DFT results

compound  space group  case  method  remark  result
4H-SiC  P63mc  Sb on Si's site, 4H polytype, hexagonal (h) Si site, charge +1, no free-carrier scattering, averaged over directions  HSE06 (partly with r²SCAN force constants) + T-matrix and Boltzmann transport  the same calculation in r2SCAN missed its lab check on dopants that give free carriers; the defect's scattering is probably a little low; from a small supercell, whose images affect the defect strongly  defect concentration at which κ_latt(300 K) is 10% below its defect-free value 1.3e+18 cm^-3; defect concentration at which κ_latt(300 K) is 50% below its defect-free value 4.1e+19 cm^-3
wurtzite BeO  #186  As dopant on an O site (As_O), -1 charge state, excluding phonon scattering by free carriers, isotropic average  PBEsol (partly with r²SCAN force constants) + T-matrix and Boltzmann transport  the same calculation in r2SCAN missed its lab check on dopants that give free carriers; the defect's scattering is probably a little low; the change in the bonds probably reaches beyond the atoms calculated  defect concentration at which κ_latt(300 K) is 10% below its defect-free value 4.5e+18 cm^-3; defect concentration at which κ_latt(300 K) is 50% below its defect-free value 5.4e+19 cm^-3
2H-AlN  -  H dopant on a N site (H_N), charge state -1, 1 unpaired electron, off-site H resembling a vacancy-interstitial pair, free-carrier scattering neglected, directionally averaged  PBEsol (partly with r²SCAN force constants) + T-matrix and Boltzmann transport  the same calculation in r2SCAN missed its lab check on dopants that give free carriers; the defect's scattering is probably a little low; leaves out scattering by the defect's spin or reorientation; the change in the bonds probably reaches beyond the atoms calculated; from a small supercell, whose images affect the defect strongly  defect concentration at which κ_latt(300 K) is 10% below its defect-free value 2.6e+18 cm^-3; defect concentration at which κ_latt(300 K) is 50% below its defect-free value 3.8e+19 cm^-3
β-Si3N4  #176  Cr dopant on a Si site (Cr_Si), neutral charge state, spin moment 2 μB, orientationally averaged  PBEsol (partly with r²SCAN force constants) + T-matrix and Boltzmann transport  the same calculation in r2SCAN missed its lab check; leaves out scattering by the defect's spin or reorientation; this method makes the pure crystal's conductivity far too high; a defect's relative effect may be much too large  defect concentration at which κ_latt(300 K) is 10% below its defect-free value 7.6e+18 cm^-3; defect concentration at which κ_latt(300 K) is 50% below its defect-free value 1.2e+20 cm^-3
alpha-Al2O3  -  Ir dopant on an Al site (Ir_Al), charge state 0, orientational average  PBEsol (partly with r²SCAN force constants) + T-matrix and Boltzmann transport  the same calculation in r2SCAN missed its lab check  defect concentration at which κ_latt(300 K) is 10% below its defect-free value 1.4e+19 cm^-3; defect concentration at which κ_latt(300 K) is 50% below its defect-free value 2.5e+20 cm^-3
GaInZnO4  #160  oxygen monovacancy (V_O), defects of charge +2 on oxygen sites surrounded by 1 Ga and 3 Zn, ordered structural model, phonon scattering by carriers ignored, mean over crystal directions  HSE06 (partly with r²SCAN force constants) + T-matrix and Boltzmann transport  the same calculation in r2SCAN missed its lab check on dopants that give free carriers; the defect's scattering is probably a little low; the real, disordered material conducts heat much less well; a lower structure may have been missed; this charge state may not be the stable one  defect concentration at which κ_latt(300 K) is 10% below its defect-free value 2.1e+19 cm^-3; defect concentration at which κ_latt(300 K) is 50% below its defect-free value 4.6e+20 cm^-3
zinc-blende GaP  F-43m  interstitial O, charge -2, no free-carrier scattering  r²SCAN + T-matrix and Boltzmann transport  this method missed its lab check on dopants that give free carriers; the defect's scattering is probably a little low  defect concentration at which κ_latt(300 K) is 10% below its defect-free value 3e+18 cm^-3; defect concentration at which κ_latt(300 K) is 50% below its defect-free value 4.6e+19 cm^-3
beta-Ga2O3  C2/m  vacancy on O's site, threefold (two tetrahedral Ga neighbors) O site, charge +2, no free-carrier scattering, averaged over directions  HSE06 (partly with r²SCAN force constants) + T-matrix and Boltzmann transport  the same calculation in r2SCAN missed its lab check on dopants that give free carriers; the defect's scattering is probably a little low; a lower structure may have been missed; this charge state may not be the stable one  defect concentration at which κ_latt(300 K) is 10% below its defect-free value 2.7e+19 cm^-3; defect concentration at which κ_latt(300 K) is 50% below its defect-free value 4.9e+20 cm^-3
hexagonal GaN  -  nitrogen monovacancy (V_N), +3 charge state, excluding phonon scattering by free carriers, isotropic average  PBEsol (partly with r²SCAN force constants) + T-matrix and Boltzmann transport  the same calculation in r2SCAN missed its lab check on dopants that give free carriers; the defect's scattering is probably a little low; a lower structure may have been missed; this charge state may not be the stable one  defect concentration at which κ_latt(300 K) is 10% below its defect-free value 4.1e+18 cm^-3; defect concentration at which κ_latt(300 K) is 50% below its defect-free value 5.8e+19 cm^-3
zinc-blende AlAs  -  B at an interstitial site (B_i), defects of charge +1, ignoring scattering from mobile carriers  r²SCAN + T-matrix and Boltzmann transport  this method missed its lab check on dopants that give free carriers; the defect's scattering is probably a little low  defect concentration at which κ_latt(300 K) is 10% below its defect-free value 2e+18 cm^-3; defect concentration at which κ_latt(300 K) is 50% below its defect-free value 3.3e+19 cm^-3
cubic BN  -  P dopant on a N site (P_N), uncharged  PBEsol (partly with r²SCAN force constants) + T-matrix and Boltzmann transport  the same calculation in r2SCAN missed its lab check  defect concentration at which κ_latt(300 K) is 10% below its defect-free value 1e+19 cm^-3; defect concentration at which κ_latt(300 K) is 50% below its defect-free value 2e+20 cm^-3
zinc-blende GaAs  F-43m  W on Ga's site, charge +1, 2 unpaired electrons, no free-carrier scattering  PBEsol (partly with r²SCAN force constants) + T-matrix and Boltzmann transport  the same calculation in r2SCAN missed its lab check on dopants that give free carriers; the defect's scattering is probably a little low; leaves out scattering by the defect's spin or reorientation  defect concentration at which κ_latt(300 K) is 10% below its defect-free value 9.9e+18 cm^-3; defect concentration at which κ_latt(300 K) is 50% below its defect-free value 1.7e+20 cm^-3
zinc-blende InAs  F-43m, no. 216  Er dopant on an In site, electrically neutral  r²SCAN + T-matrix and Boltzmann transport  this method missed its lab check; the host's gap nearly or wholly closes in this functional  defect concentration at which κ_latt(300 K) is 10% below its defect-free value 7.2e+18 cm^-3; defect concentration at which κ_latt(300 K) is 50% below its defect-free value 1.6e+20 cm^-3
C  Fd-3m  F on C's site, neutral, 1 unpaired electron  PBEsol (partly with r²SCAN force constants) + T-matrix and Boltzmann transport  the same calculation in r2SCAN missed its lab check; leaves out scattering by the defect's spin or reorientation; from a small supercell, whose images affect the defect strongly  defect concentration at which κ_latt(300 K) is 10% below its defect-free value 1.7e+18 cm^-3; defect concentration at which κ_latt(300 K) is 50% below its defect-free value 2.3e+19 cm^-3
bixbyite In2O3  #206  Cu dopant on an In site (Cu_In), In site with S6 symmetry, charge state +2, free-carrier scattering neglected  r²SCAN + T-matrix and Boltzmann transport  this method missed its lab check on dopants that give free carriers; the defect's scattering is probably a little low; sensitive to a small gap between the defect's levels  defect concentration at which κ_latt(300 K) is 10% below its defect-free value 1e+20 cm^-3
diamond cubic Si  #227  substitutional Te atom (Te_Si), defects of charge +2, ignoring scattering from mobile carriers  PBEsol (partly with r²SCAN force constants) + T-matrix and Boltzmann transport  the same calculation in r2SCAN missed its lab check on dopants that give free carriers  defect concentration at which κ_latt(300 K) is 10% below its defect-free value 3.1e+18 cm^-3; defect concentration at which κ_latt(300 K) is 50% below its defect-free value 7.4e+19 cm^-3
zinc-blende InP  F-43m  Ru on In's site, charge +1, no free-carrier scattering  HSE06 (partly with r²SCAN force constants) + T-matrix and Boltzmann transport  the same calculation in r2SCAN missed its lab check on dopants that give free carriers; the defect's scattering is probably a little low; from a small supercell, whose images affect the defect strongly  defect concentration at which κ_latt(300 K) is 10% below its defect-free value 8.5e+18 cm^-3; defect concentration at which κ_latt(300 K) is 50% below its defect-free value 1.3e+20 cm^-3
wurtzite ZnO  -  As dopant on an O site (As_O), -1 charge state, excluding phonon scattering by free carriers, isotropic average  r²SCAN + T-matrix and Boltzmann transport  this method missed its lab check on dopants that give free carriers; the defect's scattering is probably a little low  defect concentration at which κ_latt(300 K) is 10% below its defect-free value 8.7e+18 cm^-3; defect concentration at which κ_latt(300 K) is 50% below its defect-free value 1.6e+20 cm^-3
cubic BAs  F-43m  Cu on B's site, charge -2, no free-carrier scattering  HSE06 (partly with r²SCAN force constants) + T-matrix and Boltzmann transport  the same calculation in r2SCAN missed its lab check on dopants that give free carriers  defect concentration at which κ_latt(300 K) is 10% below its defect-free value 4.1e+17 cm^-3; defect concentration at which κ_latt(300 K) is 50% below its defect-free value 4.5e+18 cm^-3
cubic AlP  -  phosphorus monovacancy (V_P), defects of charge +1, ignoring scattering from mobile carriers  HSE06 (partly with r²SCAN force constants) + T-matrix and Boltzmann transport  the same calculation in r2SCAN missed its lab check on dopants that give free carriers; the defect's scattering is probably a little low; a lower structure may have been missed; this charge state may not be the stable one; rough, as an atom is too loosely held to be harmonic  defect concentration at which κ_latt(300 K) is 10% below its defect-free value 1.9e+18 cm^-3; defect concentration at which κ_latt(300 K) is 50% below its defect-free value 3.6e+19 cm^-3
monoclinic ZrO2  P21/c  H on O's site, threefold O site, charge +1, no free-carrier scattering, averaged over directions  HSE06 (partly with r²SCAN force constants) + T-matrix and Boltzmann transport  the same calculation in r2SCAN missed its lab check on dopants that give free carriers; the defect's scattering is probably a little low; the host's anharmonic force constants fit less well than usual  defect concentration at which κ_latt(300 K) is 10% below its defect-free value 2.4e+20 cm^-3